DFT results

crystal  system  method  remark  result
pristine Mo(110)  ordered monolayer of the sulfonic acid C8H18O3S (R-SO3H → RSO3* + ½ H2, R = octyl), surface density 3.58 molecules per nm², 1 in each cell  BEEF-vdW on rev-vdW-DF2 geometries  this kind of calculation missed its lab check; such changes were mostly too negative  overlayer-induced change in work function ΔW -2.56 eV
unmodified HfO2(-111) in the monoclinic phase  ordered monolayer of the sulfonic acid C10H5F17O3S (R-SO3H → RSO3* + H*, R = 1H,1H,2H,2H-perfluorodecyl, H* on a surface anion), surface density 2.29 molecules per nm², 1 in each cell  rev-vdW-DF2  this kind of calculation missed its lab check; such changes were mostly too negative  ΔWF upon coating (vacuum-level offset, band bending not included) -0.36 eV
pristine Cu(111)  ordered monolayer of the phosphonic acid C12H27O3P (R-PO(OH)2 → RPO3H* + ½ H2, R = dodecyl), surface density 4.55 molecules per nm², 1 in each cell  optB88-vdW on rev-vdW-DF2 geometries  this kind of calculation missed its lab check; such changes were mostly too negative; noisy by about 0.05 eV  overlayer-induced change in work function ΔW -0.96 eV
bare (0001) surface of α-Al2O3  ordered monolayer of the phosphonic acid C4H11O3P (R-PO(OH)2 → RPO3H* + H*, R = butyl, H* on a surface anion), surface density 5.11 molecules per nm², 1 in each cell  optB88-vdW on rev-vdW-DF2 geometries  this kind of calculation missed its lab check; such changes were mostly too negative; protons moved, so the layer isn't quite the equation's product; includes a rearrangement of the surface  ΔWF upon coating (vacuum-level offset, band bending not included) -0.16 eV